We ran rev-vdW-DF2 on r²SCAN+rVV10 geometries on one N atom on free-standing monolayer h-BN with a four-atom hole (one N and its three neighbours) whose 6 rim atoms are replaced by O (remark: r2SCAN+rVV10 missed the one such barrier measured; the atom probably desorbs more easily than it passes; changing places with one of the sheet's atoms may be far easier; partly strain, at r2SCAN+rVV10's lattice constant) and found that its energy barrier for passing through the sheet from the landing site is 0.54 eV.